Computed values

compound; space group; system; theory; remark; result
wurtzite BeO; P63mc; interstitial Cr; DD-RSH-CAM; "a lower state may be missing; a further charge may be stable; the carriers may be the host's own; a charge may not be stable; this method missed its lab check"; highest stable charge 4 e
ZrSiO4; I41/amd; Ce on Zr's site; r2SCAN with HSE06 band edges; not checked against measurements; "highest stable charge 0.00 e; lowest stable charge -1 e"